Computed values

β-Ga2O3 (space group C2/m) doped with 1.6×10²¹ cm⁻³ Pb (4.17% substitution on the Ga sublattice), periodic dopant array (neutral), site among 6 O, lattice not relaxed for doping (undoped r2SCAN), Cs point group at the site; DFT (r2SCAN) (remark: not checked against measurements; another form is close in energy, and other methods may prefer it); mean nearest-neighbor distance of Pb: 2.257 Å; shortest nearest-neighbor distance of Pb: 2.176 Å; longest nearest-neighbor distance of Pb: 2.340 Å; displacement of Pb from the lattice site: 0.21 Å; magnetic moment per dopant: 0.93 μB; mean nearest-neighbor distance of the replaced atom in the undoped host: 1.998 Å